DFT results

## C2Ge3Si3Ta2 (space group R3m)
DFT-PBEsol results
density of states N(E) averaged over approximately E_F ± 0.2 eV: 0.588 states/eV per atom

## B4CrMoNb4 (space group P4/m)
rev-vdW-DF2 results
density of states N(E) averaged over approximately E_F ± 0.2 eV: 0.341 states/eV per atom

## B2 PdCu (space group Pm-3m)
WC results
density of states N(E) averaged over approximately E_F ± 0.2 eV: 0.983 states/eV per atom
average electron speed at the Fermi level: 3.053 10⁵ m/s

## CdSn2Se3 (space group I4/mmm)
DFT (LDA) results
density of states N(E) averaged over approximately E_F ± 0.2 eV: 0.142 states/eV per atom

## IrPtSi2Sr2 (space group P-4m2), +3.6% [100]/[001] shear strain
rSCAN results
density of states N(E) averaged over approximately E_F ± 0.2 eV: 0.302 states/eV per atom

## Pd3Au3In2 (space group Pmmm)
DFT-PBEsol results
remark: doubtful: the k-mesh, or the interpolation on it, may be too coarse
density of states N(E) averaged over approximately E_F ± 0.2 eV: 0.372 states/eV per atom

## Cu5Pt3 (space group P4/mmm)
WC results
density of states N(E) averaged over approximately E_F ± 0.2 eV: 0.612 states/eV per atom

## Al3Ir7 (space group C2/m), (010) in-plane biaxial strain of -2%
DFT-PBEsol results
density of states N(E) averaged over approximately E_F ± 0.2 eV: 0.473 states/eV per atom
strain energy: 16.76 meV per atom
⟨σ_∥⟩ (tension positive): -10.31 GPa

## As2Ga3Sb (space group P-3m1)
DFT (r2SCAN) results
density of states N(E) averaged over approximately E_F ± 0.2 eV: 0.373 states/eV per atom

## Al5NbTi2 (space group I4/mmm), +2.25% [100]/[001] shear strain
DFT (r2SCAN) results
density of states N(E) averaged over approximately E_F ± 0.2 eV: 0.571 states/eV per atom
strain energy: 2.916 meV per atom
shear stress: 2.606 GPa

## CdCeCu2 (space group P63/mmc)
DFT (r2SCAN) results
remark: doubtful: the average over energy may be far from the value at the Fermi level itself, and can even change the other way
density of states N(E) averaged over approximately E_F ± 0.2 eV: 1.331 states/eV per atom

## LaCu (space group P63/mmc)
hybrid DFT (HSE06) results
density of states N(E) averaged over approximately E_F ± 0.2 eV: 1.080 states/eV per atom

## B2Mn2Y (space group I4/mmm)
DFT (r2SCAN) results
density of states N(E) averaged over approximately E_F ± 0.2 eV: 0.415 states/eV per atom
spin polarisation near the Fermi level: -17.66 %
maximum spin magnetic moment on a single atom: 2.236 Bohr magnetons

## UCo2Ge2 (space group I4/mmm)
DFT (r2SCAN) results
density of states N(E) averaged over approximately E_F ± 0.2 eV: 1.095 states/eV per atom
spin polarisation near the Fermi level: 42.74 %
maximum spin magnetic moment on a single atom: 2.248 Bohr magnetons

## As2SeW2 (space group R-3m)
rev-vdW-DF2 results
density of states N(E) averaged over approximately E_F ± 0.2 eV: 0.498 states/eV per atom

## VCr7 (space group P4/mmm)
HSE12 results
density of states N(E) averaged over approximately E_F ± 0.2 eV: 0.435 states/eV per atom